Simulation summary

According to LDA, wurtzite GaN (P63mc) (+2% biaxial strain in the (11-20) plane) has a computed band gap of 1.6 eV. Experimentally, unstrained GaN (2H, P63mc) has a band gap of 3.44 eV (direct).

According to sX-LDA, Al₇P₄As₃ (R3m, No. 160) has a computed band gap of 1.7 eV.

At the HSE06 level, IrPtCu₆ (P4/mmm, No. 123) shows a computed band gap of 0.0 eV.

At the HSE06 level, Zr₄RhIn (P4/mmm, No. 123) shows a computed band gap of 0.0 eV.